DFT results

Zr3O (space group R-3m), (11-23) surface by DFT (PBEsol) -> specific surface energy 1.9 J m⁻²
WTc₃C₂ (space group P-6m2, hexagonal), (0001)-oriented surface by r2SCAN meta-GGA -> specific surface energy 3.1 J m⁻²